First-principles data

ScZrNi2 (space group P4/mmm) / OFR2 / volume: 15.9 Å³/atom
VP4 (space group C2/c) / r2SCAN (remark: without LO-TO splitting) / top optical phonon: 499 cm-1